hexagonal HfReS2Se2 in P-6m2 (-1.2% biaxial strain in the (0001) plane) was studied in LDA, where its electronic DOS in a window of about ±0.2 eV centered on the Fermi energy equals 0.487 states/eV per atom. hexagonal vanadium diboride in P6/mmm (on the lattice of TiB2) was studied in revPBE, where its electronic DOS in a window of about ±0.2 eV centered on the Fermi energy equals 0.542 states/eV per atom and its mean magnitude of the group velocity on the Fermi surface equals 4.034 10⁵ m/s. Within LDA, tetragonal TiVO4 in I-4m2 (-3.6% uniaxial strain along [001]) (remark: doubtful: the average over energy may be far from the value at the Fermi level itself, and can even change the other way) is found to have an electronic DOS in a window of about ±0.2 eV centered on the Fermi energy of 0.526 states/eV per atom and a near-EF spin polarization of 88.44 %. Within PBE, monoclinic TiIrCo2Si4 in Pm (at 8 GPa) is found to have an electronic DOS in a window of about ±0.2 eV centered on the Fermi energy of 0.677 states/eV per atom. TiTaWMo in Cmm2 (-1.6% biaxial strain in the (010) plane) was studied in LDA, where its electronic DOS in a window of about ±0.2 eV centered on the Fermi energy equals 1.017 states/eV per atom, its total energy per atom referenced to zero strain equals 8.525 meV per atom and its mean in-plane normal stress in the tension-positive convention equals -5.317 GPa. cubic CaLaTi2O6 in Fm-3m was studied in BLYP, where its electronic DOS in a window of about ±0.2 eV centered on the Fermi energy equals 0.269 states/eV per atom. hexagonal Cu3Sn in P6_3/mmc (+3% uniaxial strain along [1-100]) was studied in LDA, where its electronic DOS in a window of about ±0.2 eV centered on the Fermi energy equals 0.265 states/eV per atom and its uniaxial stress (+ tensile, − compressive) equals 2.451 GPa. orthorhombic V2HfTa2C5 in Immm (+1.6% biaxial strain in the (010) plane) was studied in PBE (remark: doubtful: the k-mesh, or the interpolation on it, may be too coarse), where its electronic DOS in a window of about ±0.2 eV centered on the Fermi energy equals 0.386 states/eV per atom. IrPtSi2 in P21/m (-0.75% biaxial strain in the (100) plane) was studied in RPBE, where its electronic DOS in a window of about ±0.2 eV centered on the Fermi energy equals 0.137 states/eV per atom. NbWCN in P3m1 was studied in PBEsol, where its electronic DOS in a window of about ±0.2 eV centered on the Fermi energy equals 0.141 states/eV per atom, its direction-averaged Drude plasma frequency equals 2.090 eV, its in-plane Drude plasma frequency equals 2.256 eV, its Drude plasma frequency for light polarized along c equals 1.711 eV, its ρ × λ (directional average) equals 41.52 10⁻¹⁶ Ω m² and its product of resistivity and electron mean free path in the ab plane equals 36.96 10⁻¹⁶ Ω m². Within LDA, orthorhombic PtHgPb in Imma (on the lattice of PtAlPb) is found to have an electronic DOS in a window of about ±0.2 eV centered on the Fermi energy of 0.421 states/eV per atom. La2PtSnO6 in R-3 was studied in LDA, where its electronic DOS in a window of about ±0.2 eV centered on the Fermi energy equals 0.429 states/eV per atom. trigonal WVSeTe3 in P3m1 was studied in rSCAN, where its electronic DOS in a window of about ±0.2 eV centered on the Fermi energy equals 0.192 states/eV per atom, its near-EF spin polarization equals 56.12 % and its maximum local spin moment equals 1.207 Bohr magnetons. Within r2SCAN, tetragonal Ti2BiAlO6 in P4/mmm (at 10 GPa) is found to have an electronic DOS in a window of about ±0.2 eV centered on the Fermi energy of 0.072 states/eV per atom. Within revPBE, orthorhombic titanium monosilicide in Cmmm (+2% uniaxial strain along [001], other dimensions held) is found to have an electronic DOS in a window of about ±0.2 eV centered on the Fermi energy of 0.566 states/eV per atom and a mean magnitude of the group velocity on the Fermi surface of 4.651 10⁵ m/s. orthorhombic InGaAsBi in Pmm2 was studied in r2SCAN (remark: doubtful), where its electronic DOS in a window of about ±0.2 eV centered on the Fermi energy equals 0.036 states/eV per atom. Hf2Nb3CN4 in Cm (+3% shear strain between [001] and [010]) was studied in PBEsol, where its electronic DOS in a window of about ±0.2 eV centered on the Fermi energy equals 0.359 states/eV per atom, its total energy per atom referenced to zero strain equals 6.625 meV per atom and its shear stress τ equals 6.369 GPa. rhombohedral TaNbC2 in R-3m (+3.6% biaxial strain in the (0001) plane, other dimensions held) was studied in PBE, where its electronic DOS in a window of about ±0.2 eV centered on the Fermi energy equals 0.361 states/eV per atom, its mean magnitude of the group velocity on the Fermi surface equals 6.963 10⁵ m/s, its total energy per atom referenced to zero strain equals 62.60 meV per atom and its mean in-plane normal stress in the tension-positive convention equals 22.61 GPa. Within PBE, rhombohedral CoAlNi2 in R3m is found to have an electronic DOS in a window of about ±0.2 eV centered on the Fermi energy of 1.213 states/eV per atom, a mean magnitude of the group velocity on the Fermi surface of 2.152 10⁵ m/s, a near-EF spin polarization of -49.86 %, a maximum local spin moment of 1.316 Bohr magnetons, a direction-averaged Drude plasma frequency of 4.739 eV and an in-plane Drude plasma frequency of 4.850 eV. tetragonal Bi2FeAlO6 in P4/mmm was studied in PBE+U, where its electronic DOS in a window of about ±0.2 eV centered on the Fermi energy equals 0.042 states/eV per atom and its near-EF spin polarization equals 45.95 %. Within r2SCAN, orthorhombic WMoN2 in Pmm2 (+4.5% shear strain between [001] and [100]) is found to have an electronic DOS in a window of about ±0.2 eV centered on the Fermi energy of 0.509 states/eV per atom. orthorhombic Ag3Cu3Sn2 in Pmm2 was studied in r2SCAN, where its electronic DOS in a window of about ±0.2 eV centered on the Fermi energy equals 0.249 states/eV per atom. Within revPBE, VMoN2 in P63/mmc (on the lattice of MnMoN2) is found to have an electronic DOS in a window of about ±0.2 eV centered on the Fermi energy of 0.429 states/eV per atom. θ-TaN in P-6m2 was studied in PBEsol, where its electronic DOS in a window of about ±0.2 eV centered on the Fermi energy equals 0.035 states/eV per atom.